Calculated properties

Q: What does r2SCAN meta-GGA give for Mn2Zr (space group R-3m, #166)?
A: The absorptive part of the interband relative permittivity at 3 eV is 16 and the absorptive part of the interband relative permittivity at 5 eV is 8.7.

Q: What does r2SCAN meta-GGA give for the 193Ir Mössbauer parameters of Ba2IrRh (space group Amm2, #38)?
A: The chemical isomer shift of Ir relative to iridium metal is 2.47 mm/s.

Task: estimate the r2SCAN meta-GGA result for Ca2ZnRhO5 (space group Cmc21).
Answer: nearest-neighbour Zn–O distance 1.90 Å, nearest-neighbour Rh–O distance 1.98 Å and nearest-neighbour Ca–O distance 2.31 Å

Q: What does r2SCAN meta-GGA give for the 119Sn Mössbauer spectrum of LaAu9Sn2 (space group R-3m)?
A: The Sn isomer shift δ (vs. CaSnO3 or SnO2) is 2.93 mm/s, the electric quadrupole splitting at the tin nucleus is 0.23 mm/s, the electric field gradient (EFG) Vzz at tin nuclei is -2.73 ×10²¹ V/m² and the Sn quadrupolar asymmetry parameter ηQ is 0.00.

Task: estimate the r2SCAN meta-GGA result for Ag2CrO5 (space group C2/c, #15).
Answer: mean Bader atomic volume of silver 16.6 Å³, mean Bader atomic volume of chromium 7.2 Å³ and mean Bader atomic volume of oxygen 14.4 Å³

Task: estimate the HSE06 hybrid DFT result for NaTeO2Cl (space group P21/m).
Answer: calculated smallest direct band-gap energy Eg,dir 4.67 eV, calculated E_gap with SO coupling 4.24 eV and calculated smallest direct gap including spin–orbit coupling (SOC) 4.61 eV

Task: estimate the r2SCAN+rVV10 result for AsCsMg4P2 (space group P4/mmm, #123).
Answer: average Bader charge of Cs 0.78 e, average Bader charge of Mg 1.60 e, average Bader charge of As -2.54 e and average Bader charge of P -2.31 e

Q: What does r2SCAN meta-GGA give for CuGaMg2 (space group P2_1/m, #11)?
A: The electric field gradient (EFG) Vzz at copper nuclei is 1.47 ×10²¹ V/m², the Cu quadrupolar asymmetry parameter ηQ is 0.90, the magnitude of the Cu quadrupole coupling constant is 7.84 MHz, the maximum copper nuclear quadrupole resonance (NQR) frequency is 4.42 MHz, the electric field gradient (EFG) Vzz at gallium nuclei is -5.43 ×10²¹ V/m² and the Ga quadrupolar asymmetry parameter ηQ is 0.93.

Q: What does r2SCAN+rVV10 shifted to the HSE06 gap give for Cd3Cl8Ge (space group R-3m, #166)?
A: The long-wavelength refractive index is 1.94, the high-frequency dielectric constant is 3.78, the 589 nm refractive index is 1.99, the long-wavelength birefringence is 0.060, the birefringence value (Δn) at λ = 589 nm is 0.065 and the reciprocal dispersive power is 27.

Q: What does r2SCAN meta-GGA give for F6PdRbSr (space group Imma, #74)?
A: The nearest-neighbour Pd–F distance is 1.96 Å, the nearest-neighbour Sr–F distance is 2.36 Å and the nearest-neighbour Rb–F distance is 2.81 Å.

Task: estimate the r2SCAN meta-GGA result for O12P3TaTi (space group R3c, #161).
Answer: splitting of the top two valence bands 0.03 eV

Task: estimate the r2SCAN meta-GGA result for Cu2Ho2O5 (space group Pna2_1, #33).
Answer: M_tot (excl. 4f) 0.00 μB per formula unit